Calculations on BaCaBiH (space group P4/nmm, no. 129) with r2SCAN+rVV10 yield a principal component of the electric field gradient at the barium site of 7.11 ×10²¹ V/m², a Ba-site field-gradient asymmetry parameter of 0.00, an absolute value of the nuclear quadrupole coupling constant of barium of 40.6 MHz, a highest nuclear quadrupole resonance frequency of barium of 20.3 MHz, a principal component of the electric field gradient at the calcium site of -0.33 ×10²¹ V/m² and a Ca-site field-gradient asymmetry parameter of 0.00.